lithium sulfide Li2S (Fm-3m, No. 225), at 4 GPa; DFT (PBEsol); mass per unit volume 1.791 g cm⁻³; vs experimental value: Li2S (fluorite, Fm-3m) at ambient pressure: density = 1.63 g/cm³ (X-ray)
iridium platinum silicide IrPtSi2 (Pmm2, No. 25); PET-OMat-S (machine-learned potential) (remark: without LO-TO splitting); highest-frequency Γ mode without LO–TO splitting 396 cm⁻¹
Ti-Mo-Al compound Ti3MoAl8 (Imm2, No. 44), -3% biaxial strain in the (001) plane; DFT (r2SCAN); DOS within ~0.4 eV of E_F 0.465 states/eV per atom; E(ε) − E(0) 23.20 meV atom⁻¹; average of the two in-plane principal stresses (tension taken as positive) -8.290 GPa
B3NPAs (Cm, No. 8), at 2.5 GPa; DFT (PBEsol); d_max from As to its first coordination shell 2.075 Å; relative volume change -1.342 %